First-principles data

[MACE-MPA-0 (machine-learned potential)] Mo1 N2 Nb1 (P-3m1): softest optical mode frequency at q = 0 (negative if unstable) = 127.2 cm⁻¹
[PET-OMAD-S (machine-learned potential)] Ca1 Hf1 Li2 Sn4 (P4/mmm): B0 = 56 GPa
[DFT (PBE)] Ba2 O6 Sn1 Ti1 (P4/mmm): me* = 0.29 mₑ
[PBE+U] F12 Fe3 Rb4 Zn1 (R-3m): lattice parameter a = 6.124 Å, c-axis length = 29.65 Å
[DFT (PBE)] Ge4 Si3 Sn1 (Pmm2), ε_biax = -1% in the (001) plane: lattice parameter a = 4.023 Å, b-axis length = 8.064 Å, c-axis length = 5.790 Å, crystallographic density Dx = 4.362 g/cc, mean nearest-neighbour distance = 2.446 Å, min. Sn–1NN distance = 2.604 Å
[DFT (PBEsol)] HfGe2TiO8 (C2/m), -2% biaxial strain in the (010) plane: average volume per atom = 10 Å3/atom
[DFT (PBEsol)] Pb4SnS5 (I4/mmm) (remark: doubtful: the gap is so narrow that the bands may be crossed or inverted): computed smallest valence-to-conduction band gap at the same k-point = 0.077 eV
[r2SCAN meta-GGA] Sc2PCl (Fmmm), at 6 GPa: longest Cl bond length in the first coordination shell = 2.639 Å, relative change in volume ΔV/V0 = -8.468 %
[rev-vdW-DF2] C2 W1 (P6222) (remark: doubtful): density of states at the Fermi energy = 0.324 states/eV per atom
[DFT (PBE)] wurtzite CdTe (P63mc): stiffness matrix element C13 = 22.40 GPa, stiffness matrix element C33 = 61.86 GPa, stiffness matrix element C44 = 11.01 GPa, ν_VRH = 0.335, polycrystalline longitudinal sound velocity = 3.085 km/s, transverse wave speed cT in a polycrystalline solid = 1.538 km/s; vs lab value: CdTe (F-43m): Poisson's ratio 0.4, longitudinal speed of sound 3.08 km/s; CdTe (zincblende, F-43m): transverse speed of sound 1.7 km/s (300 K)
[DFT-LDA] Ti2Ag (I4/mmm) (remark: without LO-TO splitting): highest optical phonon frequency at Γ = 298 cm⁻¹
[DFT (PBEsol)] Si1 Sn1 (P-3m1): lattice parameter a = 4.150 Å, c-axis length = 7.100 Å, crystallographic density Dx = 4.603 g/cc, mean nearest-neighbour distance = 2.533 Å, min. NN distance for Sn = 2.592 Å